- MgZnW2O8 in P2: MACE-MPA-0 (machine-learned potential) (remark: without LO-TO splitting) highest zone-center phonon frequency 849 cm⁻¹
- Mg4PBr5 in P-62m, on the lattice of Mg4PCl5: PBE (remark: without LO-TO splitting) highest zone-center phonon frequency 421 cm⁻¹
- AlGaO3 in R3c, +2% biaxial strain in the (11-20) plane, other dimensions held: PBEsol (remark: without LO-TO splitting) highest zone-center phonon frequency 666 cm⁻¹
- WMoSSe3 in Pmn21: PET-MAD-S 1.6+D3(BJ) (machine-learned potential) (remark: without LO-TO splitting) highest zone-center phonon frequency 410 cm⁻¹